With r2SCAN ΔSCF on r2SCAN+rVV10 geometries, we obtain for a surface Hf atom (bonded to 6 O, and to Cl of the adsorbate; 1.4 Å below the adsorbate-free surface's top heavy atom; one of 3 alike) beside intact adsorbed TiCl4 on bare monoclinic HfO2(-111) (coverage 0.76 per nm²) (remark: its lab check passed, but had no case like this; its calibration, in a metal, may not carry over; less sure for a transition metal in a compound) a core-level Hf 4f7/2 binding energy (from the vacuum level of the adsorbate-free surface, calibrated to one measured line) of 21.71 eV.

With LAK on r2SCAN geometries, we obtain for In2O3 (Ia-3) with F on 4.17% of the O sites (1.9×10²¹ cm⁻³) (periodic array of neutral dopants, at the undoped r2SCAN lattice, no spin-orbit coupling) (remark: not checked against measurements) a band velocity relative to the undoped band's (corrected for the array's band folding, at the Fermi surface) of 1, a spectral weight kept by the unfolded band (at the Fermi surface) of 98 %, a share of the band on F (at the Fermi surface) of 1.0 % and a share of the band on the replaced atom before doping (at the Fermi surface) of 1.9 %.

Calculations on gaseous SiCl3(NSi2H6)⁻ (doublet, anion of: trichloro(disilylamino)silane) with ωB97X-D3(BJ) yield a largest Cl-Si-N angle (at the central atom) of 106 degrees.

With harmonic transition-state theory on RPBE//rev-vdW-DF2, we obtain for *CH3CH → *CH2CH + *H over Pt(111) a log10 of the forward rate constant in s⁻¹ (200 °C) of 6.0, a log10 of the forward rate constant in s⁻¹ (300 °C) of 7.2, a log10 of the forward rate constant in s⁻¹ (400 °C) of 8.1 and a log10 of the backward rate constant in s⁻¹ (300 °C, per site at unit coverages) of 6.3.